Simulation summary

Calculations on substitutional Br on the S site (next to 4 Mg) in Cd3Mg3S2Se4 in P3m1 (1 in every 8 substituted) with HSE (remark: doubtful: it includes the strain energy of another functional's geometry) yield a substitution energy of 1.7 eV.

Calculations on substitutional Mn on the Ti site in Ta2TiCr2C5 in R3m (1 in every 4 substituted) with MS-PBEl (remark: not the ground state; doubtful: it includes the strain energy of another functional's geometry) yield a substitution energy of 2.8 eV.

Calculations on substitutional Ge on the Sb site (3-fold site) in BaSb3 in C2/m (1 in every 24 substituted) with r²SCAN+SOC (remark: doubtful: it includes the strain energy of another functional's geometry) yield a substitution energy of 0.3 eV.

Calculations on substitutional Bi on the Pd site in NiPdGe in P4/nmm (1 in every 8 substituted) with DFT-LDA (remark: doubtful: it includes the strain energy of another functional's geometry) yield a substitution energy of 3.8 eV.

Calculations on Pd substituting for Sb (5-fold site) in stibnite Sb2S3 in Pnma (1 in 16) with rVV10 yield a substitution energy of 1.1 eV.

Calculations on substitutional Sb on the Te site (next to 3 Ca and 3 Sr) in Ca2SrTe3 in P-3m1 (1 in every 12 substituted) with r²SCAN+D3(BJ) (remark: doubtful: it includes the strain energy of another functional's geometry) yield a substitution energy of 2.6 eV.

With GGA-PBEsol, we obtain for substitutional Se on the Al site in delafossite cuprous aluminate in R-3m (1 in every 7 substituted) a substitution energy of 9.3 eV.

Calculations on Ga substituting for Si in HfNi4Si2 in P42/mnm (1 in 8) with MACE-MPA-0 (machine-learned potential) yield a substitution energy of 1.0 eV.

With HSE, we obtain for substitutional Ni on the Ir site in Ba2Ir2BSn2 in C2/m (1 in every 8 substituted) a substitution energy of 1.0 eV.

With r²SCAN+D3(BJ)-ATM, we obtain for substitutional Sr on the Ba site in Cu2RhBa in R3m (1 in every 8 substituted) a substitution energy of 0.0 eV.

Calculations on substitutional Se on the O site in K2H6PbO6 in R-3 (1 in every 24 substituted) with optB88-vdW (remark: doubtful: it includes the strain energy of another functional's geometry) yield a substitution energy of 3.1 eV.

With WC, we obtain for substitutional Zr on the Ti site (site 3 of 4) in VTiO3 in P1 (1 in every 8 substituted) (remark: not the ground state; doubtful: it includes the strain energy of another functional's geometry) a substitution energy of 0.0 eV.

With PET-OMat-S (machine-learned potential), we obtain for substitutional Bi on the Nb site in Nb2C (niobium subcarbide) in P-3m1 (1 in every 18 substituted) a substitution energy of 4.3 eV.

With PET-OMat-S (machine-learned potential), we obtain for substitutional Zr on the La site in GaPd2LaMg in I-4m2 (1 in every 5 substituted) a substitution energy of 1.0 eV.

With GGA-PBEsol, we obtain for substitutional Ag on the Cu site in Cu2CaSi in P63/mmc (1 in every 16 substituted) a substitution energy of 0.4 eV.

With r²SCAN, we obtain for substitutional Se on the Te site in Zr3Te2 in I4/mmm (1 in every 10 substituted) (remark: doubtful: it includes the strain energy of another functional's geometry) a substitution energy of -0.8 eV.

Calculations on substitutional Zr on the Nb site in NbTi2B4 in Immm (1 in every 5 substituted) with optB88-vdW (remark: doubtful: it includes the strain energy of another functional's geometry) yield a substitution energy of -0.1 eV.

With MACE-MPA-0 (machine-learned potential), we obtain for substitutional Sn on the Ga site (10-fold site) in Ga3Cu2Sc3 in Cmcm (1 in every 18 substituted) a substitution energy of 0.4 eV.

With GGA-PBEsol, we obtain for substitutional Pd on the Ir site (site 1 of 2) in IrBa in P63/mmc (1 in every 16 substituted) a substitution energy of -0.6 eV.

With HSE, we obtain for Br substituting for S in Ti3AgS6 in P-31c (1 in 24) (remark: doubtful: the cell isn't fully relaxed) a substitution energy of 0.3 eV.

With GGA-PBEsol, we obtain for O substituting for N (site 3 of 4) in Hf7ZrN8 in P-1 (1 in 16) a substitution energy of -1.0 eV.

Calculations on substitutional Nb on the Mo site (12-fold site) in Mo3B2 in P4/mbm (1 in every 18 substituted) with HSE (remark: doubtful: it includes the strain energy of another functional's geometry) yield a substitution energy of -0.4 eV.

Calculations on substitutional Fe on the Ga site in chalcopyrite copper gallium disulfide (1 in every 8 substituted) with HSE (remark: doubtful: it includes the strain energy of another functional's geometry) yield a substitution energy of 0.8 eV.

Calculations on substitutional Zr on the Zn site in stannite ZnCu2GeTe4 (1 in every 4 substituted) with WC (remark: doubtful: it includes the strain energy of another functional's geometry) yield a substitution energy of -0.2 eV.

With r²SCAN, we obtain for substitutional Pb on the Cu site (site 1 of 2) in orthorhombic Cu3AsS4 (1 in every 12 substituted) a substitution energy of 0.9 eV.

With r²SCAN+SOC, we obtain for substitutional Ta on the Zr site in Ru7Zr4Si6 in Im-3m (1 in every 8 substituted) a substitution energy of 1.2 eV.

With r²SCAN+D3(BJ), we obtain for substitutional Al on the In site in In2Mg6N in P4/mmm (1 in every 8 substituted) a substitution energy of 0.6 eV.

Calculations on substitutional W on the Hf site (site 2 of 2) in Ta4Hf3C7 in P-1 (1 in every 6 substituted) with r²SCAN yield a substitution energy of 2.9 eV.

With DFT-LDA, we obtain for substitutional Se on the P site in ZnMgSi2P4 in I-4 (1 in every 16 substituted) (remark: doubtful: it includes the strain energy of another functional's geometry) a substitution energy of 0.6 eV.

With PBEsol+D3(BJ), we obtain for substitutional F on the O site (site 4 of 4) in ordered Sn0.75Ge0.25O2 in Pmmm (1 in every 16 substituted) (remark: doubtful: it includes the strain energy of another functional's geometry) a substitution energy of 0.0 eV.

Calculations on substitutional W on the Nb site in Nb3ZrMg4N8 in R-3m (1 in every 6 substituted) with GGA-PBEsol yield a substitution energy of 1.7 eV.

With r²SCAN, we obtain for substitutional Te on the Sn site in antiperovskite SnBa3O in Pm-3m (1 in every 7 substituted) a substitution energy of -1.1 eV.